Computed values

- triclinic CrBi14O24 [P1, no. 1]: HSE06 calculated band gap 3.62 eV
- trigonal Sn2Se3 [P-3m1, no. 164]: r2SCAN calculated band gap 0.00 eV
- stannite Cu2CdSiTe4 [I-42m]: HSE06, with r2SCAN's spin-orbit correction calculated band gap in the cell 1.12 eV
- Ti2MnFe3 [P63/mmc], (21-30) surface: r2SCAN surface energy 2.57 J/m2
- monoclinic GaCdAgS3 [Cm, no. 8]: r2SCAN+rVV10 calculated band gap 0.85 eV
- SmGa2 [P6/mmm], (11-22) surface: r2SCAN surface energy 1.26 J/m2
- (112) tetragonal Ga5NiSc surface [P4/mmm, no. 123], without spin polarization: r2SCAN work function 4.46 eV
- tetragonal In3AgAs2Te2 [P-4m2, no. 115]: r2SCAN+rVV10 shear modulus 19 GPa, Young's modulus 50 GPa
- orthorhombic ZrCrCuSe4 [Imma, no. 74]: PBEsol+DMFT at 600 K with a fixed double counting magnetic ions' share of the states at the poorer edge of the gap by DMFT, taken as 0 if there is no gap or a wide band sets it 0.00 %
- B1 CsF: r2SCAN+rVV10 energy of formation -2.92 eV/atom; vs experiment: formation enthalpy = -130.3 kcal/mol (298 K)
- rhombohedral SnPtSi [R-3m, no. 166]: PBEsol energy of formation -0.47 eV/atom
- triclinic ordered AuI1.5Br0.5 [P-1, no. 2]: AMSET (on r2SCAN's bands) mobility of electrons in the cell 19.2 cm²/(V s), mobility of holes in the cell 7.2 cm²/(V s)
- tetragonal In3Rh4Sc [I4/mmm, no. 139]: r2SCAN volume 16.4 Å³/atom
- B3 AlP: r2SCAN net moment 0.00 μB/atom
- orthorhombic Al2CoY [Cmcm, no. 63]: r2SCAN volume 17.6 Å³/atom
- monoclinic MnBi3O7 [Pm, no. 6]: r2SCAN+U bulk modulus 94 GPa
- orthorhombic CaCsI3 [Pnma, no. 62]: r2SCAN volume 45.0 Å³/atom
- MgCo [Fd-3m]: r2SCAN largest atomic moment 1.99 μB, magnetisation 0.61 T, size of the spin polarisation at Fermi level 51 %, lead of parallel spins over the best other order 74 meV per magnetic atom
- trigonal CrTlTe2 [P-3m1, no. 164]: r2SCAN energy of formation -0.45 eV/atom
- tetragonal Al2ZnMo [I-4m2, no. 119]: the RPA on the bulk modulus (on r2SCAN's orbitals) bulk modulus by the RPA 138 GPa
- hexagonal TaGe2 [P6_222, no. 180]: r2SCAN bulk modulus 164 GPa
- CePa2O7 [Immm]: HSE06 calculated band gap 2.34 eV
- (100) orthorhombic VTaO5 surface [Pnma, no. 62]: r2SCAN surface energy 0.54 J/m2
- Sr6ZrO8 [Fm-3m], (210) surface: r2SCAN surface energy 1.05 J/m2
- beta-Zn2P2O7: r2SCAN net moment 0.00 μB/atom
- orthorhombic Co2FeB [Pnma, no. 62]: r2SCAN largest atomic moment 2.79 μB, magnetisation 1.70 T, size of the spin polarisation at Fermi level 55 %
- Hf5Sn3 [P63/mcm]: r2SCAN calculated band gap 0.00 eV
- orthorhombic ZrCaO3: the RPA on formation and cohesion (on r2SCAN's orbitals) (remark: from hcp Zr) formation energy by the RPA -3.57 eV per atom; vs experiment: formation enthalpy = -1766.9 kJ/mol (298 K)
- monoclinic Zr2ScN3 [C2/m, no. 12]: r2SCAN density 6.31 g/cm³, energy above competing phases 5 meV/atom, cohesive energy 7.01 eV/atom, states at Fermi level 0.27 per eV per atom
- orthorhombic VLuO3 [Pnma, no. 62]: r2SCAN+DMFT on the frontier bands at 600 K instantaneous local moment along one axis by DMFT on the frontier bands 1.99 μB
- MnCo2Ga4 [R-3m], (0001) surface: r2SCAN work function 4.44 eV
- orthorhombic MgNaF3 [Cmcm, no. 63]: r2SCAN density 3.18 g/cm³, energy above competing phases 28 meV/atom, cohesive energy 4.57 eV/atom; vs experiment: MgNaF3 (orthorhombic perovskite (neighborite), Pnma): density = 3.06 g/cm³